DFT results

Task: estimate the ωB97X-D3(BJ) result for the gas-phase oxidative addition Ir(hfac)(CO) + CH4 → IrH(hfac)(CH3)(CO), hfac = 1,1,1,5,5,5-hexafluoropentane-2,4-dionate (hfac: hexafluoroacetylacetonate).
Answer: Hirshfeld stockholder charge of the first reactant's iridium atom 0.16 e, separation between the C and H atoms of the second reactant's reacting bond 1.10 angstrom, Mayer bond index for the C-H bond that reacts in the second reactant 1.00 and C Hirshfeld charge (reactant 2) -0.17 e